Simulation summary

formula & symmetry & theory & E_f [eV atom⁻¹] & experimental value \\
\hline
EuIn & Pm-3m & r²SCAN & -0.59 & - \\
CdGeN2 (cadmium germanium nitride) & Pna2_1, #33 & r²SCAN & -0.09 & - \\
Cs4IrO4 & C2/m, #12 & r²SCAN & -1.34 & - \\
Tb2RuAl3 & R-3m & PBE & -0.55 & - \\
TlMnCrO4 & P2_1/m, #11 & r²SCAN+rVV10 & -1.97 & - \\
Zr2Co2BeSi & Pmc2_1, #26 & r²SCAN & -0.53 & - \\
TiSn2O4 & P2_1/c, #14 & r²SCAN+rVV10 & -2.24 & - \\
Cs5SbBrCl & R3m, #160 & r²SCAN+rVV10 & -1.26 & - \\
Cs2BiBr6 & Fm-3m, #225 & r²SCAN+rVV10 & -1.32 & - \\
LiCu2SbS4 & I-42m, #121 & HSE06 & -0.54 & - \\
NH4IO3 & R3, #146 & r²SCAN+D4 & -0.52 & NH4IO3 (Pna21): formation enthalpy = -385.8 kJ/mol, or -0.4443 eV/atom (298 K) \\
Tm2Ni9Be8 & R-3m, #166 & PBE & -0.35 & - \\
AgNO2 & Imm2 & HSE06 & -0.11 & formation enthalpy = -44.4 kJ/mol (298.15 K) \\
HgZn3S4 & I-42m, #121 & r²SCAN & -0.78 & - \\
BaCrH8 & I-4m2, #119 & r²SCAN & -0.04 & - \\
Pt9B & R3m & r²SCAN & -0.05 & - \\